orthorhombic Cs2ZrO3 (Cmcm) by r2SCAN => K0 47 GPa
Sr3Ga2O6 (R3) by r2SCAN => net spin moment 0.00 μ_B/atom